Calculated properties

According to r2SCAN+D4, ZnSbAs in Pna21, No. 33 has a computed minimum direct band gap of 0.97 eV.